Computed values

r2SCAN+rVV10 predicts that the reaction Ru(tmm)(CO)3 → Ru(tmm)(CO)2* + CO (Ru(tmm)(CO)3 = tricarbonyl(trimethylenemethane)ruthenium) at a full inhibitor layer of bis(dimethylamino)dimethylsilane (bound by SiMe2(NMe2)2 + H* → SiC4H12N* + C2H7N; 1.4 per nm²) on Cu2O(100) surface bearing 5.6 bridging OH groups per nm², representing the native oxide of copper (1.43 nm² surface unit cell) has a reacting Ru-O distance at the transition state of 2.85 Å and a reacting Ru-C distance at the transition state of 3.18 Å.
r2SCAN+rVV10 gives the reaction RuO4 → RuO3* + O* at a full inhibitor layer of acetylacetone (enol) (bound by Hacac → C5H7O2* + ½ H2; 2.5 per nm²), less one molecule per cell, on clean Ru(0001) surface (1.57 nm² surface unit cell) a reacting Ru-O distance at the transition state (shorter of two) of 2.02 Å and a reacting Ru-O distance at the transition state (longer of two) of 2.29 Å.
r2SCAN+rVV10 predicts that the reaction Ru(acac)2(CO)2 → Ru(acac)2(CO)* + CO (Ru(acac)2(CO)2 = bis(acetylacetonato)dicarbonylruthenium) at a full inhibitor layer of (dimethylamino)trimethylsilane (bound by SiMe3(NMe2) + H* → SiC3H9* + C2H7N; 0.7 per nm²) on methylated a-SiO2 (SiOCH model) with 2.8 Si-CH3 and 1.4 OH per nm² (1.45 nm² surface unit cell) (remark: one patch of a glass that a learned potential made; the slab may have a lower form) has a reacting Ru-O distance at the transition state of 3.74 Å and a reacting Ru-C distance at the transition state of 3.39 Å.
r2SCAN+rVV10 gives the reaction Ru(tmm)(CO)3 → Ru(tmm)(CO)2* + CO (Ru(tmm)(CO)3 = tricarbonyl(trimethylenemethane)ruthenium) at a full inhibitor layer of acetylacetone (enol) (bound by Hacac + OH* → C5H7O2* + H2O; 3.0 per nm²), less one molecule per cell, on hydroxylated m-ZrO2(-111) with 4.5 × 10¹⁴ bridging OH/cm² (1.33 nm² surface unit cell) (remark: a spectator ligand has slipped on or left its metal; the reference layer relaxed to a lower form) a reacting Ru-O distance at the transition state of 2.39 Å and a reacting Ru-C distance at the transition state of 2.68 Å.